HSE06 ΔSCF on r2SCAN geometries gives O at the N position complexed with S at the N position in c-BN (charge 0, atom: S with 4 B at 1.80 to 1.92 Å, part of the defect) (remark: such values missed their lab check, which had only other elements) a S 2p BE shift referenced to the sulfur-on-nitrogen defect with charge +1 of -0.81 eV. PBEsol ΔSCF on r2SCAN geometries predicts that As on Ga's site next to S on As's site in zinc-blende GaAs (F-43m) (charge +1, atom: S with 3 Ga at 2.35 to 2.36 Å, part of the defect) (remark: such values missed their lab check, which had only other elements; one k-point can split like atoms by about 0.3 eV) has a S 2p BE shift referenced to the sulfur-on-arsenic defect with charge +1 of -0.76 eV.